Computed values

According to TASK on r2SCAN+rVV10 geometries, MoTe2 (2H polytype, P63/mmc) containing 5.4×10²⁰ Se atoms per cm³ on 2.08% of its Te lattice sites (layered bulk crystal, periodic neutral dopants, pristine r2SCAN+rVV10 cell, no SOC) (remark: not checked against measurements) has an energy shift of the top of the valence band on doping, with the cores of the host atoms lined up of 0.007 eV, a retained spectral weight at the valence band maximum (VBM) of 100 %, a Se contribution to the valence band maximum of 0.6 %, a CBM energy of the doped crystal relative to the pristine CBM, after alignment at the host cores of 0.007 eV, an unfolded spectral weight of the conduction band minimum of 94 % and a Se share of the CB edge of 0.4 %.
According to TASK on r2SCAN geometries, P-site-doped BP (F-43m) with 6.7×10²⁰ Se atoms per cm³ (1.56% of that sublattice) (periodically repeated neutral dopants, lattice constants fixed at the undoped r2SCAN values, no SOC) (remark: not checked against measurements) has an energy shift of the top of the valence band on doping, with the cores of the host atoms lined up of -0.038 eV, a retained spectral weight at the valence band maximum (VBM) of 99 %, a Se contribution to the valence band maximum of 0.6 %, a CBM energy of the doped crystal relative to the pristine CBM, after alignment at the host cores of -0.056 eV, an unfolded spectral weight of the conduction band minimum of 99 % and a Se share of the CB edge of 2.0 %.
According to HSE06 on r2SCAN geometries, InGaZnO4 (R3m) with La on 11.1% of the Ga sites (1.4×10²¹ cm⁻³) (crystal with Ga and Zn in separate layers, periodic array of neutral dopants, at the undoped r2SCAN lattice, no spin-orbit coupling) (remark: not checked against measurements) has an energy shift of the top of the valence band on doping, with the cores of the host atoms lined up of 0.036 eV, a retained spectral weight at the valence band maximum (VBM) of 91 %, a La contribution to the valence band maximum of 0.2 %, a CBM energy of the doped crystal relative to the pristine CBM, after alignment at the host cores of 0.146 eV, an unfolded spectral weight of the conduction band minimum of 90 % and a La share of the CB edge of 0.9 %.
According to TASK on r2SCAN geometries, R3m-structured InGaZnO4 with 7.7×10²⁰ Pb atoms per cubic centimeter in place of 6.25% of its Zn atoms (Ga and Zn on separate crystal planes, periodically arranged neutral dopants, cell fixed to the undoped r2SCAN one, site point group m, spin-orbit interaction omitted) (remark: not checked against measurements) has an energy shift of the top of the valence band on doping, with the cores of the host atoms lined up of -0.036 eV, a retained spectral weight at the valence band maximum (VBM) of 93 % and a Pb contribution to the valence band maximum of 0.2 %.
At the HSE06 on r2SCAN geometries level, ZnTe (F-43m) with N on 6.25% of the Te sites (1.1×10²¹ cm⁻³) (periodic array of neutral dopants, at the undoped r2SCAN+rVV10 lattice, no spin-orbit coupling) (remark: not checked against measurements) shows an energy shift of the top of the valence band on doping, with the cores of the host atoms lined up of 0.003 eV, a retained spectral weight at the valence band maximum (VBM) of 89 %, a N contribution to the valence band maximum of 2.3 %, a CBM energy of the doped crystal relative to the pristine CBM, after alignment at the host cores of -0.557 eV, an unfolded spectral weight of the conduction band minimum of 77 % and a N share of the CB edge of 5.8 %.
At the TASK on r2SCAN geometries level, β-phase Ga2O3 (C2/m) doped on Ga sites to Ti/(Ti + Ga) = 1.67 at.% (6.3×10²⁰ Ti atoms/cm³) (neutral impurity under periodic boundary conditions, site surrounded by 6 O, cell held at the undoped r2SCAN lattice, without spin-orbit coupling) (remark: not checked against measurements) shows an energy shift of the top of the valence band on doping, with the cores of the host atoms lined up of -0.006 eV, a retained spectral weight at the valence band maximum (VBM) of 100 %, a Ti contribution to the valence band maximum of 0.0 %, a VBM exchange splitting ΔEex (minority − majority) of -0.003 eV, a CBM energy of the doped crystal relative to the pristine CBM, after alignment at the host cores of 0.052 eV and an unfolded spectral weight of the conduction band minimum of 95 %.
At the TASK on r2SCAN geometries level, Zr-doped MgZnO2 (Pmc2₁), 12.5% Zr_Mg, 2.6×10²¹ cm⁻³ (ordered alloy, periodic neutral dopants, undoped r2SCAN lattice, site symmetry m, no SOC) (remark: not checked against measurements; the host is distorted throughout the cell; another form is close in energy, and other methods may prefer it) shows an energy shift of the top of the valence band on doping, with the cores of the host atoms lined up of -0.210 eV, a retained spectral weight at the valence band maximum (VBM) of 73 % and a Zr contribution to the valence band maximum of 0.2 %.
According to HSE06 on r2SCAN geometries, α-Ga2O3 (R-3c) with a 3.12% Mo fraction on the Ga sublattice (1.3×10²¹ cm⁻³) (periodically repeated neutral dopants, lattice constants fixed at the undoped r2SCAN values, no SOC) (remark: not checked against measurements) has an energy shift of the top of the valence band on doping, with the cores of the host atoms lined up of -0.036 eV, a retained spectral weight at the valence band maximum (VBM) of 96 %, a Mo contribution to the valence band maximum of 0.1 %, a VBM exchange splitting ΔEex (minority − majority) of 0.014 eV, a CBM energy of the doped crystal relative to the pristine CBM, after alignment at the host cores of 0.100 eV and an unfolded spectral weight of the conduction band minimum of 97 %.
According to LAK on r2SCAN geometries, BP (F-43m) with Se on 3.12% of the P sites (1.3×10²¹ cm⁻³) (periodic array of neutral dopants, at the undoped r2SCAN lattice, no spin-orbit coupling) (remark: not checked against measurements) has an energy shift of the top of the valence band on doping, with the cores of the host atoms lined up of -0.073 eV, a retained spectral weight at the valence band maximum (VBM) of 99 %, a Se contribution to the valence band maximum of 1.4 %, a CBM energy of the doped crystal relative to the pristine CBM, after alignment at the host cores of -0.094 eV, an unfolded spectral weight of the conduction band minimum of 98 % and a Se share of the CB edge of 3.7 %.
According to r²SCAN, In-site-doped InP (F-43m) with 6.1×10²⁰ B atoms per cm³ (3.12% of that sublattice) (ordered neutral dopants, r2SCAN+rVV10 lattice parameters of the pristine host, spin-orbit coupling neglected) (remark: not checked against measurements) has an energy shift of the top of the valence band on doping, with the cores of the host atoms lined up of -0.002 eV, a retained spectral weight at the valence band maximum (VBM) of 95 %, a B contribution to the valence band maximum of 0.3 %, a CBM energy of the doped crystal relative to the pristine CBM, after alignment at the host cores of -0.162 eV, an unfolded spectral weight of the conduction band minimum of 87 % and a B share of the CB edge of 2.7 %.
According to TASK on r2SCAN geometries, In-site-doped InAs (F-43m) with 2.8×10²⁰ Al atoms per cm³ (1.56% of that sublattice) (ordered neutral dopants, r2SCAN+rVV10 lattice parameters of the pristine host, spin-orbit coupling neglected) (remark: not checked against measurements) has an energy shift of the top of the valence band on doping, with the cores of the host atoms lined up of -0.011 eV, a retained spectral weight at the valence band maximum (VBM) of 99 %, an Al contribution to the valence band maximum of 0.1 %, a CBM energy of the doped crystal relative to the pristine CBM, after alignment at the host cores of 0.010 eV, an unfolded spectral weight of the conduction band minimum of 100 % and an Al share of the CB edge of 0.5 %.
According to LAK on r2SCAN geometries, Zn-site-doped ZnTe (F-43m) with 5.6×10²⁰ Al atoms per cm³ (3.12% of that sublattice) (ordered neutral dopants, r2SCAN+rVV10 lattice parameters of the pristine host, spin-orbit coupling neglected) (remark: not checked against measurements) has an energy shift of the top of the valence band on doping, with the cores of the host atoms lined up of -0.052 eV, a retained spectral weight at the valence band maximum (VBM) of 98 %, an Al contribution to the valence band maximum of 0.1 %, a CBM energy of the doped crystal relative to the pristine CBM, after alignment at the host cores of -0.086 eV, an unfolded spectral weight of the conduction band minimum of 87 % and an Al share of the CB edge of 6.0 %.
At the TASK on r2SCAN geometries level, Zn2SnO4 (P4122) with substitutional Cl_O on 1.56% of O sites, 7.7×10²⁰ /cm³ (periodic array of neutral dopants, site beside 3 Zn and 1 Sn, at the undoped r2SCAN lattice, no spin-orbit coupling) (remark: not checked against measurements) shows an energy shift of the top of the valence band on doping, with the cores of the host atoms lined up of -0.028 eV, a retained spectral weight at the valence band maximum (VBM) of 96 %, a Cl contribution to the valence band maximum of 0.2 %, a CBM energy of the doped crystal relative to the pristine CBM, after alignment at the host cores of -0.038 eV, an unfolded spectral weight of the conduction band minimum of 99 % and a Cl share of the CB edge of 0.8 %.
At the LAK on r2SCAN geometries level, AlN (P63mc) with Sc on 2.78% of the Al sites (1.3×10²¹ cm⁻³) (periodic array of neutral dopants, at the undoped r2SCAN lattice, no spin-orbit coupling) (remark: not checked against measurements) shows an energy shift of the top of the valence band on doping, with the cores of the host atoms lined up of -0.047 eV, a retained spectral weight at the valence band maximum (VBM) of 99 %, a Sc contribution to the valence band maximum of 1.2 %, a CBM energy of the doped crystal relative to the pristine CBM, after alignment at the host cores of 0.003 eV, an unfolded spectral weight of the conduction band minimum of 98 % and a Sc share of the CB edge of 0.7 %.
According to r²SCAN, hexagonal ZnO (P63mc) in which Be substitutes for 1.39% of the Zn (dopant concentration 5.9×10²⁰ cm⁻³) (periodically repeated neutral dopants, lattice constants fixed at the undoped r2SCAN values, no SOC) (remark: not checked against measurements) has an energy shift of the top of the valence band on doping, with the cores of the host atoms lined up of -0.024 eV, a retained spectral weight at the valence band maximum (VBM) of 97 %, a Be contribution to the valence band maximum of 0.0 %, a CBM energy of the doped crystal relative to the pristine CBM, after alignment at the host cores of 0.008 eV, an unfolded spectral weight of the conduction band minimum of 100 % and a Be share of the CB edge of 0.4 %.
At the LAK on r2SCAN geometries level, Te-site-doped CdTe (F-43m) with 9.0×10²⁰ I atoms per cm³ (6.25% of that sublattice) (ordered neutral dopants, r2SCAN+rVV10 lattice parameters of the pristine host, spin-orbit coupling neglected) (remark: not checked against measurements) shows an energy shift of the top of the valence band on doping, with the cores of the host atoms lined up of -0.096 eV, a retained spectral weight at the valence band maximum (VBM) of 95 %, an I contribution to the valence band maximum of 1.5 %, a CBM energy of the doped crystal relative to the pristine CBM, after alignment at the host cores of -0.090 eV, an unfolded spectral weight of the conduction band minimum of 99 % and an I share of the CB edge of 1.9 %.
At the LAK on r2SCAN geometries level, InSb (F-43m) with Y on 3.12% of the In sites (4.5×10²⁰ cm⁻³) (periodic array of neutral dopants, at the undoped r2SCAN+rVV10 lattice, no spin-orbit coupling) (remark: not checked against measurements) shows an energy shift of the top of the valence band on doping, with the cores of the host atoms lined up of -0.067 eV, a retained spectral weight at the valence band maximum (VBM) of 96 %, an Y contribution to the valence band maximum of 2.4 %, a CBM energy of the doped crystal relative to the pristine CBM, after alignment at the host cores of 0.072 eV, an unfolded spectral weight of the conduction band minimum of 91 % and an Y share of the CB edge of 0.2 %.
According to HSE06 on r2SCAN geometries, bulk InP (F-43m) in which N substitutes for 6.25% of the P (N_N = 1.2×10²¹ cm⁻³) (ordered neutral dopants, r2SCAN+rVV10 lattice parameters of the pristine host, spin-orbit coupling neglected) (remark: not checked against measurements) has an energy shift of the top of the valence band on doping, with the cores of the host atoms lined up of -0.055 eV, a retained spectral weight at the valence band maximum (VBM) of 93 %, a N contribution to the valence band maximum of 2.8 %, a CBM energy of the doped crystal relative to the pristine CBM, after alignment at the host cores of -0.579 eV, an unfolded spectral weight of the conduction band minimum of 80 % and a N share of the CB edge of 5.5 %.
At the r2SCAN on r2SCAN+rVV10 geometries level, hexagonal MoSe2 (2H, P63/mmc) with 6.25% I occupancy of the Se site (2.0×10²¹ I atoms/cm³) (layered bulk crystal, periodic neutral dopants, pristine r2SCAN+rVV10 cell, no SOC) (remark: not checked against measurements) shows an energy shift of the top of the valence band on doping, with the cores of the host atoms lined up of -0.023 eV, a retained spectral weight at the valence band maximum (VBM) of 95 %, an I contribution to the valence band maximum of 0.3 %, a CBM energy of the doped crystal relative to the pristine CBM, after alignment at the host cores of -0.202 eV, an unfolded spectral weight of the conduction band minimum of 84 % and an I share of the CB edge of 4.9 %.
At the r²SCAN level, B-site-doped BAs (F-43m) with 5.7×10²⁰ Zn atoms per cm³ (1.56% of that sublattice) (periodically repeated neutral dopants, lattice constants fixed at the undoped r2SCAN values, no SOC) (remark: not checked against measurements) shows an energy shift of the top of the valence band on doping, with the cores of the host atoms lined up of 0.168 eV, a retained spectral weight at the valence band maximum (VBM) of 83 %, a Zn contribution to the valence band maximum of 4.6 %, a CBM energy of the doped crystal relative to the pristine CBM, after alignment at the host cores of 0.036 eV, an unfolded spectral weight of the conduction band minimum of 98 % and a Zn share of the CB edge of 0.6 %.
According to TASK on r2SCAN geometries, InN (P63mc) with C on 2.78% of the In sites (8.9×10²⁰ cm⁻³) (periodic array of neutral dopants, at the undoped r2SCAN lattice, site symmetry m, no spin-orbit coupling) (remark: not checked against measurements) has an energy shift of the top of the valence band on doping, with the cores of the host atoms lined up of -0.034 eV, a retained spectral weight at the valence band maximum (VBM) of 73 % and a C contribution to the valence band maximum of 0.1 %.
According to LAK on r2SCAN geometries, wurtzite CdSe (P63mc) with Ga on 6.25% of the Cd sites (1.1×10²¹ cm⁻³) (periodic array of neutral dopants, at the undoped r2SCAN+rVV10 lattice, no spin-orbit coupling) (remark: not checked against measurements) has an energy shift of the top of the valence band on doping, with the cores of the host atoms lined up of -0.056 eV, a retained spectral weight at the valence band maximum (VBM) of 92 %, a Ga contribution to the valence band maximum of 0.2 %, a CBM energy of the doped crystal relative to the pristine CBM, after alignment at the host cores of -0.287 eV, an unfolded spectral weight of the conduction band minimum of 83 % and a Ga share of the CB edge of 14 %.
According to r²SCAN, 3C-SiC (F-43m) with Cd on 3.12% of the C sites (1.5×10²¹ cm⁻³) (periodic array of neutral dopants, at the undoped r2SCAN lattice, no spin-orbit coupling) (remark: not checked against measurements; its carriers are neither clearly free nor bound) has an energy shift of the top of the valence band on doping, with the cores of the host atoms lined up of -0.258 eV, a retained spectral weight at the valence band maximum (VBM) of 82 %, a Cd contribution to the valence band maximum of 1.2 %, a VBM exchange splitting ΔEex (minority − majority) of 0.043 eV, a CBM energy of the doped crystal relative to the pristine CBM, after alignment at the host cores of 0.101 eV and an unfolded spectral weight of the conduction band minimum of 90 %.